crystal, symmetry, system, theory, strain perpendicular to the (110) plane [%]
Mg3Pt2Au, P4/mmm, (110) in-plane biaxial strain of +1.5%, r2SCAN meta-GGA, -1.459
In3GaAs4, P-4m2, (110) in-plane biaxial strain of -0.75%, r2SCAN meta-GGA, 0.773
rutile VO2, -, (110) in-plane biaxial strain of +0.75%, r2SCAN meta-GGA, -0.247
Co2ZrGe2, I4/mmm, (110) in-plane biaxial strain of +0.8%, r2SCAN meta-GGA, -0.511
LuSc3S4F4, I4mm, (110) in-plane biaxial strain of +0.75%, r2SCAN meta-GGA, -0.690
BaIn2Ga2, I4/mmm, (110) in-plane biaxial strain of +2.4%, r2SCAN meta-GGA, -1.409
β-cristobalite SiO2, I-42d, +3% biaxial strain in the (110) plane, HSE06 hybrid DFT, -0.524
RaAuSeF, P4/nmm, (110) in-plane biaxial strain of -1.5%, HSE06 hybrid DFT, 2.017
LaNiPdAs2, I-4m2, (110) in-plane biaxial strain of +1%, DFT (PBEsol), -1.048
SrAl2S4, I422, (110) in-plane biaxial strain of +1.6%, r2SCAN meta-GGA, -1.049
Rb2AsOF5, I4mm, (110) in-plane biaxial strain of -0.5%, r2SCAN meta-GGA, 0.508
Al4NP2Sb, P-4m2, (110) in-plane biaxial strain of +0.8%, HSE06 hybrid DFT, -0.645
Ca10CuAg, I4/mmm, (110) in-plane biaxial strain of +2.4%, r2SCAN meta-GGA, -1.110
BaMgAsBr, P4/nmm, +1% biaxial strain in the (110) plane, r2SCAN meta-GGA, -0.502
Bi2OS2, P4/nmm, (110) in-plane biaxial strain of +1.5%, HSE06+D3, -0.481
RuIn3, P42/mnm, (110) in-plane biaxial strain of -1%, r2SCAN meta-GGA, 0.706